Simulation summary

1. wurtzite GaN [P63mc], Mn on Ga's site next to a vacancy of Ga, charge 0, spin 5/2, about Cs symmetry, nucleus: Ga with 4 N at 1.95 Å, 3.19 Å from the atom with the most spin, mean of 2 alike: HSE06 (remark: may be spin-contaminated; the isotropic part lacks core polarization) gallium-69 hyperfine parameter along the principal axis of weakest coupling 7.88 MHz, intermediate-magnitude principal value of the ⁶⁹Ga hyperfine tensor 8.45 MHz, gallium-69 hyperfine parameter along the principal axis of strongest coupling 10.0 MHz
2. the transition state of the gas-phase ligand exchange Sn(N(CH3)2)4 + Al(CH3)3 → Sn(N(CH3)2)3(CH3) + Al(N(CH3)2)(CH3)2, singlet path: ωB97X-D3(BJ) length of the forming Al–N bond 1.84 Å, Mayer bond order of the forming Al-N bond 0.81